Calculated properties

KIF₂ in No. 194, under biaxial strain of +3% in the (101̄0) plane; WC (remark: without LO-TO splitting); highest zone-center phonon: 459 cm-1
Au₂CrO₂ in No. 164, +1% biaxial strain in (0001), no Poisson relaxation; PBEsol (remark: without LO-TO splitting); highest zone-center phonon: 542 cm-1
MgSi2 in R-3m; PET-OMAD-S (machine-learned potential) (remark: without LO-TO splitting); highest zone-center phonon: 446 cm-1
WNi₃ in No. 221; EAM (force field) (remark: without LO-TO splitting); highest zone-center phonon: 308 cm-1
InAlS₃ in No. 36; BEEF-vdW (remark: without LO-TO splitting); highest zone-center phonon: 459 cm-1
RuO2 in P42/mnm, +3% biaxial strain in the (110) plane, other dimensions held; GFN1-xTB (tight binding) (remark: without LO-TO splitting); highest zone-center phonon: 506 cm-1 [observed: unstrained RuO2 (rutile, P42/mnm): highest zone-centre phonon = 716 cm⁻¹ (single crystal, B2g, highest of Raman-active modes only, Raman scattering)]
Ta₂Co in No. 140, under biaxial strain of -1% in the (001) plane; PBEsol (remark: without LO-TO splitting); highest zone-center phonon: 330 cm-1
LaFe₂Al in No. 166; r2SCAN (remark: without LO-TO splitting); highest zone-center phonon: 370 cm-1
Ag₂Rh₅ in No. 139; PBEsol (remark: without LO-TO splitting); highest zone-center phonon: 239 cm-1
NaCaTeI in No. 160; PBEsol (remark: without LO-TO splitting); highest zone-center phonon: 201 cm-1
AlO (aluminium monoxide) in No. 44, in the GaO lattice; r2SCAN (remark: without LO-TO splitting); highest zone-center phonon: 644 cm-1
K₂PdO₂ in No. 36; r2SCAN (remark: without LO-TO splitting); highest zone-center phonon: 533 cm-1
Mg₂PN₃ in No. 36, under biaxial strain of -1% in the (100) plane; PBEsol (remark: without LO-TO splitting); highest zone-center phonon: 991 cm-1
In₄BAs₄Sb in No. 160; PBEsol (remark: without LO-TO splitting); highest zone-center phonon: 583 cm-1
Na₂LiInBr₂Cl₄ in No. 1, +1.6% uniaxial strain parallel to [100]; r2SCAN (remark: without LO-TO splitting); highest zone-center phonon: 268 cm-1
Hf₃ScAg₄ in No. 107; PBEsol (remark: without LO-TO splitting); highest zone-center phonon: 235 cm-1